DFT results

compound	case	method	nearest-neighbor As-S distance (charge state +5) [Å]	As dopant offset from the lattice site at q = +5 [Å]	nearest-neighbor As-Sb distance (charge state -1) [Å]	As dopant offset from the lattice site at q = -1 [Å]
stibnite (Sb₂S₃)	substitutional As on the S site, Wyckoff 4c, CN = 3 (Sb), d_avg = 2.72 Å	HSE06	2.24	2.22	2.61	0.19